When HfTiGe2O8 (No. 119) is calculated with r2SCAN + SOC, the valence spin splitting is 0.00 meV and the conduction spin splitting is 0.00 meV.
We ran r2SCAN on Sc6SnAs2S3 (No. 12) and found that its bulk modulus is 88 GPa.
We ran r2SCAN+rVV10 on the 119Sn Mössbauer spectrum of Ba3SnCl8 (I4/mmm) and found that its isomer shift against CaSnO3 or SnO2 (Sn) is 4.38 mm/s, its quadrupole splitting (Sn) is 0.00 mm/s, its field gradient Vzz (Sn) is 0.021 ×10²¹ V/m² and its field gradient's asymmetry (Sn) is 0.00.
When Pd2Au3Sn8 (No. 10) is calculated with r2SCAN, the states at Fermi level with spin-orbit coupling is 0.37 per eV per atom.
We ran r2SCAN+rVV10 shifted to the HSE06 gap on C9H11BO4 (P-1) and found that its refractive index at 589 nm (at 52° from c) is 1.53, its refractive index at 589 nm (at 45° from a) is 1.86 and its refractive index at 589 nm (at 28° from b) is 1.93.
We ran r2SCAN+rVV10 on PSeCl (No. 12) and found that its volume is 26.4 Å³ per atom.
We ran r2SCAN on MgWFe4 (No. 216) and found that its permittivity at 633 nm (ε1) is 5.9 and its permittivity at 633 nm (ε2) is 25.
When TiFe3Co4 (Pmmm) is calculated with r2SCAN, the electrons per atom (filled shells, Ti 3d) is 3.0, the band centre from the Fermi level (filled shells, Ti 3d) is -2.70 eV, the electrons per atom (filled shells, Fe 3d) is 6.6, the band centre from the Fermi level (filled shells, Fe 3d) is -3.63 eV, the electrons per atom (filled shells, Co 3d) is 7.8 and the band centre from the Fermi level (filled shells, Co 3d) is -2.94 eV.